DFT results

At the HSE06 hybrid DFT level, vanadium at the Sr position in SrWO4 (strontium tungsten oxide) in C2/c, no. 15 (1 in 4) (remark: doubtful) shows a theoretical largest energy gap near the Fermi level of 3.364 eV.